## cesium silver bismuth chloride double perovskite (Fm$\bar{3}$m)
BLYP results
calculated band gap: 1.89 eV
experimental value: band gap = 2.77 eV (elpasolite (double perovskite), powder, indirect)